Computed values

Within HSE03, a (11-20) slab of CuPt-ordered InAlP$_2$ (R3m) (film 6.0 angstroms in thickness) is found to have a computed band gap E$_g$ of 1.04 eV. In experiments on Al0.5In0.5P (alloy, F-43m), the smallest direct gap is 2.61 eV (film, 6e+17 carriers per cm³, p-type cladding layer in laser structure, photoreflectance).

Within RPBE+D3, a (11-20) slab of In2 P1 Sb1 (R-3m) (film 7.9 angstroms in thickness) is found to have a computed band gap E$_g$ of 0.00 eV.

A (001) slab of zirconium germanate (I4$_1$/a) (film 10.5 angstroms in thickness) was studied in HSE06@PBE, where its computed band gap E$_g$ equals 5.87 eV.

Within r2SCAN, a (110) film of CoGa (about 12 Å thick, with Al for the outermost Ga) is found to have a computed band gap E$_g$ of 0.00 eV.

Within r2SCAN, Al3 As2 In1 N2 (Pm) is found to have a computed band gap E$_g$ of 0.00 eV.

Ge3 Si2 Sn1 (Imm2) was studied in HSE06@PBE, where its computed band gap E$_g$ equals 0.80 eV.

Al1 As2 In7 P3 Sb3 (Pm) was studied in r2SCAN (remark: doubtful: the gap is so narrow that the bands may be crossed or inverted), where its computed band gap E$_g$ equals 0.12 eV.

The (100) surface of InGa2N3 (Cmc21) (5.0 Å film) was studied in HSE06@PBE, where its computed band gap E$_g$ equals 2.22 eV.